W2Mo2S3Te5 in Pm, no. 6, -1.5% uniaxial strain along [100]
functional: PET-MAD-S 1.6+D3(BJ) (machine-learned potential)
strain energy per atom: 2.047 meV per atom
tension-positive uniaxial stress: -1.898 GPa